DFT results

We ran r2SCAN, of the electrons alone, at long wavelengths on Al(N$_{3}$)Cl$_{2}$ (space group C2/m, #12) and found that its Δn is 0.363 and its n is 1.756. When GaTeCl (space group Pnnm) is calculated with r2SCAN, of the electrons alone, the Δn is 0.517 and the n is 2.364. We ran HSE06, of the electrons alone, at long wavelengths on B-tantalum pentoxide and found that its Δn is 0.160 and its n is 2.172. In the lab, Ta2O5 (phase not stated) shows a refractive index of 2.24 (single crystal, at 514.5 nm). When K$_{2}$SnAs$_{2}$ (space group Ibam, #72) is calculated with r2SCAN, of the electrons alone, at long wavelengths, the Δn is 0.606 and the n is 2.464.